At the HSE06 hybrid DFT level, Sb incorporated on the Ge sublattice in Pt₃Ge₂Si₂ in P1̄ (1 in 10) shows a substitution energy E_sub of 0.33 eV.
According to MACE-MPA-0 (machine-learned potential), Sc2Al4As5Se in C2 has a formation energy of -0.60 eV atom⁻¹.
According to DFT (PBEsol), a (112̄0)-oriented ordered Hf₀.₅Ti₀.₅N surface in P6₃/mmc (6.1 Å film) has a work function φ of 3.46 eV.
At the mTASK level, a (110)-oriented BaPdS₂ surface in Cmcm (5.7 Å film) shows a conduction band minimum below the vacuum level of 1.94 eV.
According to r2SCAN+D3(BJ), neutral Bi on the Te site (6-fold site) in Bi₁₀Te₃ in R3̄m (52-atom cell) has an average outward relaxation of the first-neighbor shell around the defect of -0.032 Å and a maximum atomic displacement in the host lattice of 0.051 Å.
According to DFT (PBEsol), PoS2 in Fm-3m has a density of states within about 0.4 eV of the Fermi energy of 0.291 states/eV per atom.
According to r2SCAN meta-GGA, Ga3B15P17O in P31m has a unit cell dimension a of 5.566 Å and a c-axis length of 16.84 Å.
At the DFT (PBEsol) level, the (010) surface of HfZrCoSi2 in C2/m (5.8 Å film) shows a surface energy σ of 2.69 J m⁻².
At the r2SCAN meta-GGA level, the (100) surface of Ruddlesden-Popper Sr2TiO4 in I4/mmm (9.7 Å film) shows a surface energy σ of 1.17 J m⁻².
According to r2SCAN+rVV10+SOC, MgCdHgS₃ in Imm2 has a calculated band-gap energy of 1.39 eV.
According to DFT (PBEsol), VCr3Ru4 in Im-3m has an atomic volume of 12.9 Å³/atom.
At the MACE-MPA-0 (machine-learned potential) level, Mg₄Pd₆BiSb in C2/m shows a B_0 of 90 GPa.
At the DFT (PBEsol) level, ZrMnPt₂ in I4/mmm shows a longitudinal sound velocity v_l (polycrystalline) of 4.617 km/s, a v_t (polycrystal) of 2.403 km/s and a Debye temperature Θ_D from the average sound velocity of 319.6 K.
At the DFT (PBEsol) level, Zr₂Nb₂Pd in I4/mmm shows a density of states within about 0.2 eV of the Fermi energy of 0.928 states/eV per atom.
According to WC, a (110) film of VWFe2 (about 8 Å thick, with Ru for the outermost Fe) has a density of states within about 0.2 eV of the Fermi energy of 0.799 states/eV per atom.
At the DFT (PBEsol) level, a (010) slab of Sr₄RhAg (about 14 Å thick (on the ordered crystal's own axes), with Ba for the outermost Sr) shows a work function φ of 2.45 eV.
At the optB88-vdW level, a (110)-oriented IrInO₄ surface in I4₁md (7.0 Å film) shows a density of states within about 0.2 eV of the Fermi energy of 0.711 states/eV per atom.
According to r2SCAN meta-GGA, the (110) surface of BiAsSe in Pnma (5.2 Å film) has a conduction band minimum below the vacuum level of 3.23 eV.
At the r2SCAN meta-GGA level, K₂Pd₃Te₄ in Fmmm shows an atomic volume of 30.5 Å³/atom.
According to DFT (PBEsol), the (110) surface of MoRu2Ni2 in I4mm (7.4 Å film) has a density of states within about 0.2 eV of the Fermi energy of 1.465 states/eV per atom.
At the r2SCAN meta-GGA level, Mo incorporated on the Zn sublattice in chalcopyrite ZnSiP₂ (1 in 8) shows a unit cell dimension a of 5.375 Å, a c-axis length of 10.52 Å, a ⟨d⟩ from the doped site to its 4 NNs of 2.340 Å and a relative change in volume per atom of 0.392 %.
At the HSE06 hybrid DFT level, a (001)-oriented Zr₃Ga₃Al surface in C2/m (12.6 Å film) shows a work function φ of 3.86 eV.
At the EAM (force field) level, Co2PtNi3 in R-3m (remark: without LO-TO splitting) shows a highest phonon wavenumber at q = 0 (without LO–TO splitting) of 307 1/cm.
According to SevenNet-l3i5 (machine-learned potential), FePd3 in R-3m has an atomic volume of 14.8 Å³/atom.
At the HSE06 hybrid DFT level, a neutral Sr-site vacancy (10-fold site) in Sr₄Au₂N in I4/mmm (35-atom cell) shows a density of states within about 0.4 eV of the Fermi energy of 0.406 states/eV per atom.
At the optPBE-vdW level, neutral vanadium on the Pt site (site 5 of 5) in TaVPt₁₄ in P4/mmm (32-atom cell, from the pure elements) (remark: doubtful: it includes the strain energy of another functional's geometry) shows a formation energy of -1.43 eV.
At the r2SCAN+rVV10 level, La₂NiAgZn in P2₁/m shows a density of states within about 0.4 eV of the Fermi energy of 0.729 states/eV per atom.
At the PET-OMat-S (machine-learned potential) level, a neutral Zn vacancy (site 3 of 6) in Zn6SeTe5 in Cm (36-atom cell, from the pure elements) shows a formation energy of 2.05 eV.
According to r2SCAN meta-GGA, the (11-20) surface of HgP2 in Cm (6.7 Å film) has a mean NN distance of 2.374 Å, a slab thickness between the outermost nuclei of 5.058 Å and a smallest interatomic separation of 2.185 Å.
At the DFT (PBEsol) level, SrFe2ZrO6 in Pmn21 (remark: not the ground state) shows a calculated band-gap energy of 0.00 eV.
According to r2SCAN meta-GGA, a (001) film of MnBiSe2Br (about 13 Å thick, with As for the outermost Bi) has a work function φ of 5.15 eV.
At the HSE06 hybrid DFT level, a neutral Pt-site vacancy (next to 12 Pt) in Pt₃Cu in C2/m (36-atom cell, Pt-rich) (remark: doubtful: it includes the strain energy of another functional's geometry) shows a formation energy of 0.61 eV.